Calculated properties

crystal; space group; system; theory; result
BaMo2O4; Imma, No. 74; -; LDA+U; net magnetization 0.00 μB/atom
Ca2MgSbAs; Cmc21, No. 36; -; r2SCAN; "min. optical phonon freq. at Γ (imag. as negative) 73.59 cm^-1; orientation-averaged phonon thermal conductivity at room temperature 1.562 W/m·K; average lattice thermal conductivity of the isotopically pure crystal at room temperature 1.579 W/m·K"
InGa3Te3S; P3m1; +2% biaxial strain in the (0001) plane; PET-OMAD-S+D3(BJ) (machine-learned potential); "total energy per atom referenced to zero strain 5.908 meV atom⁻¹; mean biaxial stress (tension positive) 1.682 GPa"
Ba2MgO2I2; I4/mmm; -; PBEsol; "min. optical phonon freq. at Γ (imag. as negative) 51.72 cm^-1; average electronic part of the relative permittivity 4.404; isotropically averaged refractive index n(λ → ∞) 2.098; birefringence Δn (n_e − n_o) 0.024"